First-principles data

r²SCAN+SOC run on Ca2ZrSi4O12 (P21/m), electrons finished: S (600 K, doping 1e+18 cm⁻³) = -735 μV K⁻¹, S (600 K, doping 1e+19 cm⁻³) = -537 μV K⁻¹, S (600 K, doping 1e+20 cm⁻³) = -341 μV K⁻¹, S (600 K, doping 1e+21 cm⁻³) = -156 μV K⁻¹
HSE06+SOC run on In3AsP2 (Cc), electrons finished: S (600 K, doping 1e+18 cm⁻³) = -248 μV K⁻¹, S (600 K, doping 1e+19 cm⁻³) = -96 μV K⁻¹